First-principles data

Task: estimate the HSE06 on r2SCAN geometries result for Zn interstitial at the Ga-core 30° Shockley partial dislocation in GaP [F-43m] (Burgers vector 1/6⟨112⟩, line along ⟨110⟩, glide plane (111), core structure: glide set, with its core atoms paired along the line, one defect per 15.4 Å of line) (remark: the same calculation in r2SCAN missed its lab check in Si).
Answer: binding energy to the dislocation (positive = attractive) at a Fermi level 0.71 eV above the VBM 1.42 eV and binding energy to the dislocation (positive = attractive) at a Fermi level 1.96 eV above the VBM 1.75 eV

Q: What does r2SCAN give for Si on P's site at the In core of the 30° Shockley partial in InP [F-43m] (Burgers vector 1/6⟨112⟩, line along ⟨110⟩, glide plane (111), core structure: glide set, with its core atoms paired along the line, one defect per 16.7 Å of line) (remark: this method missed its lab check in Si; includes the potential of a charged line, which depends on the cell)?
A: The binding energy to the dislocation (positive = attractive) at a Fermi level 0.56 eV above the VBM is 0.65 eV and the binding energy to the dislocation (positive = attractive) at a Fermi level 1.01 eV above the VBM is 0.15 eV.

Q: What does dielectric-dependent r2SCAN hybrid on r2SCAN geometries give for F interstitial at the Si-core 90° Shockley partial dislocation in SiC [F-43m] (Burgers vector 1/6⟨112⟩, line along ⟨110⟩, glide plane (111), core structure: glide set, with the double-period reconstruction, one defect per 12.3 Å of line) (remark: the same calculation in r2SCAN missed its lab check in Si)?
A: The defect–dislocation binding energy for q = +1, positive for attraction is 4.29 eV.

Q: What does r2SCAN give for B substituting for Ga at the Ga core of a 30° Shockley partial in GaAs [F-43m] (Burgers vector 1/6⟨112⟩, line along ⟨110⟩, glide plane (111), core structure: glide set, with its core atoms paired along the line, one defect per 16.0 Å of line) (remark: this method missed its lab check in Si)?
A: The binding energy to the dislocation (positive = attractive) at a Fermi level 0.18 eV above the VBM is 0.37 eV and the binding energy to the dislocation (positive = attractive) at a Fermi level 0.88 eV above the VBM is 0.37 eV.

Q: What does HSE06 on r2SCAN geometries give for the gallium vacancy in the core of the 90° Ga-core Shockley partial in GaSb [F-43m] (Burgers vector 1/6⟨112⟩, line along ⟨110⟩, glide plane (111), core structure: glide set, with the double-period reconstruction, one defect per 17.3 Å of line) (remark: the same calculation in r2SCAN missed its lab check in Si; an electronic state is unsure)?
A: The defect–dislocation binding energy for q = 0, positive for attraction is 1.49 eV.

Task: estimate the dielectric-dependent r2SCAN hybrid on r2SCAN geometries result for interstitial Ti at the perfect screw dislocation in Si [Fd-3m] (Burgers vector 1/2⟨110⟩, line along ⟨110⟩, core structure: glide set, reconstructed with a double period, one defect per 15.4 Å of line) (remark: the same calculation in r2SCAN missed its lab check).
Answer: defect–dislocation binding energy for q = +1, positive for attraction 0.42 eV

Q: What does RPBE on PBEsol geometries give for an interstitial chlorine atom at a ⟨100⟩-type edge dislocation in Mo [Im-3m] (Burgers vector ⟨100⟩, line along ⟨011⟩, glide plane (011), one defect per 8.9 Å of line) (remark: the same calculation in r2SCAN missed its lab check in other metals)?
A: The defect–dislocation interaction energy, with attraction counted as positive is 6.12 eV.

Task: estimate the r2SCAN result for O on an interstitial site at the 90° Lomer dislocation in Ge [Fd-3m] (Burgers vector 1/2⟨110⟩, line along ⟨110⟩, glide plane (001), core structure: 5/7 ring, one defect per 16.1 Å of line) (remark: this method missed its lab check in Si; the clean dislocation would itself be charged; the crystal between the cell's cores is strongly sheared).
Answer: defect–dislocation binding energy for q = 0, positive for attraction 1.25 eV